Computed values

Y2SbTe [P4/mmm]
functional: LDA+SOC
calculated band gap Eg: 0.00 eV

BaSrFe₂C₆ [Fm-3m]
functional: DFT-HSE06
calculated band gap Eg: 0.00 eV